- intermetallic NiPdZn5 (space group P4/mmm): DFT (r2SCAN) minimum nickel–zinc bond distance d_min 2.43 angstrom, first-neighbor distance r(Zn–Zn) 2.54 angstrom, minimum palladium–zinc bond distance d_min 2.63 angstrom
- Cu3AsS (space group P21/m): DFT (r2SCAN) minimum copper–sulfur bond distance d_min 2.29 angstrom, minimum copper–arsenic bond distance d_min 2.40 angstrom
- RbK2YbV2O8 (space group P-3m1): DFT (r2SCAN) minimum vanadium–oxygen bond distance d_min 1.65 angstrom, minimum ytterbium–oxygen bond distance d_min 2.21 angstrom, minimum potassium–oxygen bond distance d_min 2.60 angstrom, minimum rubidium–oxygen bond distance d_min 3.07 angstrom
- Ti2CuSi2 (space group C2/m): DFT (r2SCAN) minimum copper–silicon bond distance d_min 2.25 angstrom, minimum titanium–silicon bond distance d_min 2.60 angstrom
- intermetallic WPt9Ga2 (space group P4/mmm): DFT (r2SCAN) minimum platinum–gallium bond distance d_min 2.69 angstrom, first-neighbor distance r(Pt–Pt) 2.74 angstrom, minimum tungsten–platinum bond distance d_min 2.74 angstrom
- radium lutetium iridium oxide Ra4LuIr3O12 (space group R-3m): DFT (r2SCAN) minimum iridium–oxygen bond distance d_min 1.97 angstrom, minimum lutetium–oxygen bond distance d_min 2.19 angstrom, minimum radium–oxygen bond distance d_min 2.94 angstrom
- intermetallic Ca3MnNi8 (space group R3m): DFT (r2SCAN) first-neighbor distance r(Ni–Ni) 2.41 angstrom, minimum calcium–nickel bond distance d_min 2.80 angstrom, minimum manganese–nickel bond distance d_min 2.80 angstrom
- Na3EuBr6 (space group R3): r²SCAN+rVV10 minimum europium–bromine bond distance d_min 2.85 angstrom, minimum sodium–bromine bond distance d_min 2.89 angstrom